Calculated properties

1. Ba2SnGe in Amm2, +1.5% biaxial strain in the (001) plane: r2SCAN meta-GGA (remark: without LO-TO splitting) ω_max(Γ) 158 1/cm
2. MgSnSb2 in I-42d: r2SCAN meta-GGA (remark: without LO-TO splitting) ω_max(Γ) 256 1/cm